First-principles data

At the HSE06 level, Sc2FeIr2CoAl2 in No. 115 shows a density of states within about 0.2 eV of the Fermi level of 0.351 states/eV per atom, a spin polarisation near the Fermi level of -27.58 % and a largest spin moment on one atom of 1.726 μB.